First-principles data

Calculations on ordered GeSe0.75S0.25 (#2) with r²SCAN yield an average electronic permittivity εel of 12.30, an orientationally averaged static dielectric constant ε(0) of 18.9, a mean polar optical phonon energy of 28 meV and an average phonon energy ⟨ħω⟩ of 18 meV.

With r2SCAN+rVV10 and r2SCAN, we obtain for HgZnTe2 (Pmn21) an average electronic permittivity εel of 10.44.

With r²SCAN, we obtain for Sr2AgCuS2F2 (P-4m2) an average electronic permittivity εel of 4.75.

Calculations on Nb2Ru3Sn2 intermetallic (#160) with r²SCAN yield an average electronic permittivity εel of 28.25.

Calculations on NASICON-type AgSn2(PO4)3 with r²SCAN yield an average electronic permittivity εel of 2.81.

With r2SCAN+rVV10 and r2SCAN, we obtain for Cd3Te2S (#156) an average electronic permittivity εel of 7.12.

With r²SCAN, we obtain for TiFeIrAl (F-43m) an average electronic permittivity εel of 28.50.

With r²SCAN, we obtain for Ba3SrSi2 (Pmc21) an average electronic permittivity εel of 15.21.